{"formula": "ScCoBN", "sg": "P4/nmm, No. 129", "xc": "r2SCAN", "B [GPa]": 227}
{"formula": "TiVInC", "sg": "P-3m1, No. 164", "xc": "r2SCAN", "B [GPa]": 145}